PET-OMAD-S (machine-learned potential) predicts that ordered Ga0.5In1.5O3 in Cm (biaxially strained by +2.4% in the (001) plane) has an elastic strain energy of 5.502 meV atom⁻¹ and a ⟨σ_∥⟩ (tension positive) of 2.683 GPa. SevenNet-l3i5 (machine-learned potential) predicts that ordered ZnS0.5Se0.5 in P-4m2 ([100] axis strained uniaxially by -0.5%) has an elastic strain energy of 0.123 meV atom⁻¹ and a uniaxial stress (tension positive) of -0.361 GPa.